DFT results

Formula & Space group & Case & Method & Remark & Result \\
\hline
insertion reaction Al(CH3)2Cl + SiH2 → Al(SiH2Cl)(CH3)2 in the gas phase & - & - & ωB97X-D3(BJ) & - & reaction entropy change ΔS at 298 K and a pressure of 1 bar -138.9 J/(mol K); zero-point energy correction to the reaction enthalpy 14.6 kJ/mol \\
Ni_Se in free-standing monolayer 2H-MoSe2 & - & - & DFT-HSE06 & such sites, shapes and spins missed their lab check & atomic charge of Ni by Bader partitioning, total charge -1 0.12 e; μ_spin, net, at charge -2 2 μB; nearest-neighbor distance of the Ni atom (to Mo) in the -2 charge state 2.51 Å; atomic charge of Ni by Bader partitioning, total charge -2 0.04 e \\
zinc-blende-type GaN alloyed with Sc at a cation fraction of 33.3% & - & stress-free, one quasi-random Ga32Sc16N48 cell & HSE06 on r2SCAN+rVV10 geometries & not checked against measurements & valence band offset relative to the wurtzite phase (anion-aligned) -0.02 eV; CBM offset from the wurtzite phase with alignment at the anions 0.23 eV \\
gaseous AlF2⁻ & - & singlet, anion of: aluminium difluoride & ωB97X-D3(BJ) & - & Hirshfeld charge q(Al) -0.17 e; Hirshfeld net atomic charge on each fluorine -0.41 e \\
amorphous indium zinc oxide with an atomic In:Zn ratio of 1:3 & - & 12 O atoms (those within 4 Å of the defect) at interstitial H (charge -1; as H on metal; nearest metals Zn at 1.7 Å, Zn at 1.8 Å, Zn at 2.5 Å, Zn at 2.6 Å and Zn at 3.0 Å) & DFT-r2SCAN & not checked against measurements; a learned potential made the glass; usually not the lowest form at this charge; includes a lasting rearrangement of the glass; without the cell's charged background, about 0.2 eV higher per unit of positive charge & mean initial-state ΔE_B(O 1s) relative to the same atoms with no defect -0.08 eV \\
splitting of surface-bound Ta(HBr)NBr2 into surface-bound TaNBr2 and HBr on the nitrogen-terminated (10-11) face of the epsilon phase of TaN & - & - & RPBE//rev-vdW-DF2 & this method puts whole depositions too far uphill & reaction energy at infinite separation of the adsorbed species -0.67 eV \\
unsupported monoclinic θ-Al2O3(001) film (C2/m, 6 cation layers) & - & indexed on a 11.8 × 2.9 × 5.6 Å cell, at +2% biaxial strain, bare & one-shot HSE06 on r2SCAN+rVV10 orbitals and geometries & this method missed its lab check; the k-mesh can miss a band edge & depth of the bulk valence band maximum below the average of the two surface vacuum levels 10.56 eV \\
ferroelectric LiNbO3 & #161 & tungsten atom occupying a lithium lattice site (W_{Li}) & DFT-r2SCAN & this charge state isn't settled & closest tungsten–oxygen distance, charge state +3 1.85 Å; distance of the W atom from the lattice site, charge +3 0.30 Å; closest tungsten–oxygen distance, charge state +2 1.96 Å; distance of the W atom from the lattice site, charge +2 0.31 Å; closest tungsten–oxygen distance, charge state +1 1.96 Å; distance of the W atom from the lattice site, charge +1 0.36 Å \\
reduced-density amorphous InGaZnO4 (ρ = 5.53 g cm⁻³) & - & O atom (bonded to 2 In and 1 Zn; 3.20 Å from the defect) at an O vacancy (charge +2; the missing O was bonded to 3 In and 1 Ga; nearest metals Ga at 2.1 Å, In at 2.3 Å, In at 2.6 Å, In at 2.6 Å and Ga at 3.3 Å) & HSE06 on r2SCAN geometries & such values missed their lab check; a learned potential made the glass; includes a lasting rearrangement of the glass & ¹⁷O quadrupole coupling constant (C_Q) 5.04 MHz \\
fluorine substituting for oxygen in amorphous indium gallium zinc oxide (In:Ga:Zn = 1:1:2) & - & at an O site originally bonded to Zn at 1.97 Å, In at 2.12 Å, In at 2.17 Å, In at 2.30 Å & DD-PBE0 & a learned potential made the glass; not checked against measurements; one site in one model & O-vacancy filling reaction energy vs. ½F2 (q_empty = 0, q_filled = +1, E_F at CBM, favorable below zero) -3.58 eV; O-vacancy filling reaction energy vs. ½F2 (q_empty = +2, q_filled = +1, E_F at CBM, favorable below zero) -4.22 eV \\
bare NiSi(010), in the setting Pnma, whose b is the shortest axis & - & surface Si atom (bonded to 4 Ni, and to In of the adsorbate; level with the adsorbate-free surface's top heavy atom; one of 2 alike) beside reacted InMe3 (split into CH3In (on Ni and Si) and 2 × CH3 (on Si)), coverage 0.89 per nm² & PBEsol ΔSCF on r2SCAN+rVV10 geometries & its lab check passed, but had no case like this; the thin slab distorts; the surface is metastable, as it has a lower form; other products may be lower & Si 2p3/2 binding energy (referenced to the Fermi level, calibrated to one measured line) 99.38 eV; XPS chemical shift of Si 2p3/2 from the substrate component -0.39 eV \\
LaNi2Si & #166 & - & RPBE & not checked against measurements & electron-phonon interaction constant lambda 0.368; transport e-ph coupling strength in the a direction, λ_tr,a 0.357; λ_tr,c 0.456; ω_ln (log-averaged phonon frequency) 14.2 meV \\